| Compound | Space group | Theory | Result |
|---|---|---|---|
| InBaGeF | P4/nmm, #129 | r²SCAN+rVV10 | mean Bader charge (Ba) 1.54 e; mean Bader charge (In) 0.23 e; mean Bader charge (Ge) -0.90 e; mean Bader charge (F) -0.87 e |
| C<sub>13</sub>H<sub>10</sub>ClN<sub>3</sub>O<sub>3</sub> | P-1, #2 | r²SCAN+rVV10 | mean Bader charge (C) 0.49 e; mean Bader charge (H) 0.13 e; mean Bader charge (O) -1.20 e; mean Bader charge (N) -1.30 e; mean Bader charge (Cl) -0.21 e |